Simulation summary

1. Na4SeO5 (space group P-1): r2SCAN bulk over shear modulus 1.47, longitudinal sound speed 5.44 km/s, transverse sound speed 3.25 km/s, mean sound speed 3.60 km/s, Debye temperature 467 K, minimum lattice thermal conductivity 1.3 W/(m K)
2. Sr3Pd4Bi2Sb2 (space group P-3m1): r²SCAN+rVV10 (remark: metallic, and in good metals electrons carry most of the heat) bulk over shear modulus 2.56, longitudinal sound speed 3.45 km/s, transverse sound speed 1.75 km/s, mean sound speed 1.96 km/s, Debye temperature 199 K, minimum lattice thermal conductivity 0.45 W/(m K)
3. CuIn3Se5 (space group P1): r²SCAN+rVV10 bulk over shear modulus 2.04, longitudinal sound speed 3.37 km/s, transverse sound speed 1.83 km/s, mean sound speed 2.04 km/s, Debye temperature 204 K, minimum lattice thermal conductivity 0.44 W/(m K)
4. BaAuAl2Si (space group I4mm): r2SCAN (remark: metallic, and in good metals electrons carry most of the heat) bulk over shear modulus 1.65, longitudinal sound speed 4.52 km/s, transverse sound speed 2.62 km/s, mean sound speed 2.91 km/s, Debye temperature 310 K, minimum lattice thermal conductivity 0.70 W/(m K)
5. Nb3WMn8 (space group P3m1): r2SCAN (remark: metallic, and in good metals electrons carry most of the heat) bulk over shear modulus 1.14, longitudinal sound speed 5.47 km/s, transverse sound speed 3.47 km/s, mean sound speed 3.82 km/s, Debye temperature 468 K, minimum lattice thermal conductivity 1.2 W/(m K)
6. Na5Li3Ti2S8 (space group C2/c): r2SCAN bulk over shear modulus 1.82, longitudinal sound speed 5.03 km/s, transverse sound speed 2.83 km/s, mean sound speed 3.15 km/s, Debye temperature 341 K, minimum lattice thermal conductivity 0.79 W/(m K)
7. Ni3Ge (space group I4/mmm): r2SCAN (remark: metallic, and in good metals electrons carry most of the heat) bulk over shear modulus 2.92, longitudinal sound speed 5.78 km/s, transverse sound speed 2.80 km/s, mean sound speed 3.15 km/s, Debye temperature 421 K, minimum lattice thermal conductivity 1.3 W/(m K)
8. Co3Zn2Ge2 (space group R-3m): r2SCAN (remark: metallic, and in good metals electrons carry most of the heat) bulk over shear modulus 2.12, longitudinal sound speed 5.39 km/s, transverse sound speed 2.90 km/s, mean sound speed 3.24 km/s, Debye temperature 414 K, minimum lattice thermal conductivity 1.1 W/(m K)
9. VCoRuZn (space group F-43m): r2SCAN (remark: metallic, and in good metals electrons carry most of the heat) bulk over shear modulus 2.17, longitudinal sound speed 6.04 km/s, transverse sound speed 3.23 km/s, mean sound speed 3.61 km/s, Debye temperature 464 K, minimum lattice thermal conductivity 1.3 W/(m K)
10. Fe4Co8AlSi3 (space group R-3m): r2SCAN (remark: metallic, and in good metals electrons carry most of the heat) bulk over shear modulus 1.83, longitudinal sound speed 7.19 km/s, transverse sound speed 4.04 km/s, mean sound speed 4.50 km/s, Debye temperature 601 K, minimum lattice thermal conductivity 1.7 W/(m K)
11. Sm2Ru5Ga9 (space group I4/mmm): r2SCAN (remark: metallic, and in good metals electrons carry most of the heat) bulk over shear modulus 1.75, longitudinal sound speed 5.32 km/s, transverse sound speed 3.03 km/s, mean sound speed 3.37 km/s, Debye temperature 398 K, minimum lattice thermal conductivity 1.0 W/(m K)
12. C14H14CoN2O8 (space group P-1): r²SCAN+rVV10 bulk over shear modulus 2.31, longitudinal sound speed 4.94 km/s, transverse sound speed 2.59 km/s, mean sound speed 2.90 km/s, Debye temperature 419 K, minimum lattice thermal conductivity 1.3 W/(m K)
13. In3Ga4Ge2 (space group P-62m): r2SCAN (remark: metallic, and in good metals electrons carry most of the heat) bulk over shear modulus 5.08, longitudinal sound speed 3.21 km/s, transverse sound speed 1.27 km/s, mean sound speed 1.44 km/s, Debye temperature 154 K, minimum lattice thermal conductivity 0.42 W/(m K)
14. Nb4CoGe (space group P4/mcc): r2SCAN (remark: metallic, and in good metals electrons carry most of the heat) bulk over shear modulus 1.81, longitudinal sound speed 6.27 km/s, transverse sound speed 3.54 km/s, mean sound speed 3.93 km/s, Debye temperature 462 K, minimum lattice thermal conductivity 1.2 W/(m K)
15. Ta5Ga3 (space group I4/mcm): r2SCAN (remark: metallic, and in good metals electrons carry most of the heat) bulk over shear modulus 1.81, longitudinal sound speed 4.98 km/s, transverse sound speed 2.81 km/s, mean sound speed 3.12 km/s, Debye temperature 364 K, minimum lattice thermal conductivity 0.90 W/(m K)
16. HfZr2Ni4Bi2Sb2 (space group I-42m): r2SCAN bulk over shear modulus 1.75, longitudinal sound speed 4.62 km/s, transverse sound speed 2.63 km/s, mean sound speed 2.93 km/s, Debye temperature 318 K, minimum lattice thermal conductivity 0.73 W/(m K)
17. ScTi2NbN4 (space group P2/m): r2SCAN (remark: metallic, and in good metals electrons carry most of the heat) bulk over shear modulus 1.56, longitudinal sound speed 9.41 km/s, transverse sound speed 5.54 km/s, mean sound speed 6.14 km/s, Debye temperature 843 K, minimum lattice thermal conductivity 2.4 W/(m K)
18. double perovskite LiLa2NbO6: r2SCAN bulk over shear modulus 1.81, longitudinal sound speed 5.42 km/s, transverse sound speed 3.05 km/s, mean sound speed 3.40 km/s, Debye temperature 431 K, minimum lattice thermal conductivity 1.2 W/(m K)
19. Ag6Mo10O33 (space group P-1): r2SCAN bulk over shear modulus 3.67, longitudinal sound speed 3.98 km/s, transverse sound speed 1.78 km/s, mean sound speed 2.01 km/s, Debye temperature 252 K, minimum lattice thermal conductivity 0.75 W/(m K)
20. K2S2O7 (space group C2/c): r2SCAN bulk over shear modulus 2.12, longitudinal sound speed 4.11 km/s, transverse sound speed 2.21 km/s, mean sound speed 2.47 km/s, Debye temperature 299 K, minimum lattice thermal conductivity 0.78 W/(m K)
21. Hf4Bi2AsP (space group P-3m1): r2SCAN (remark: metallic, and in good metals electrons carry most of the heat) bulk over shear modulus 1.86, longitudinal sound speed 4.12 km/s, transverse sound speed 2.31 km/s, mean sound speed 2.57 km/s, Debye temperature 273 K, minimum lattice thermal conductivity 0.62 W/(m K)
22. FeRh8Pt2 (space group C2/m): r2SCAN (remark: metallic, and in good metals electrons carry most of the heat) bulk over shear modulus 1.98, longitudinal sound speed 5.69 km/s, transverse sound speed 3.13 km/s, mean sound speed 3.48 km/s, Debye temperature 431 K, minimum lattice thermal conductivity 1.1 W/(m K)
23. NiPd2Bi4 (space group C2/m): r2SCAN (remark: metallic, and in good metals electrons carry most of the heat) bulk over shear modulus 2.92, longitudinal sound speed 3.17 km/s, transverse sound speed 1.54 km/s, mean sound speed 1.73 km/s, Debye temperature 180 K, minimum lattice thermal conductivity 0.43 W/(m K)
24. SrTaSbO6 (space group P-31c): r2SCAN bulk over shear modulus 2.16, longitudinal sound speed 5.13 km/s, transverse sound speed 2.75 km/s, mean sound speed 3.07 km/s, Debye temperature 374 K, minimum lattice thermal conductivity 0.99 W/(m K)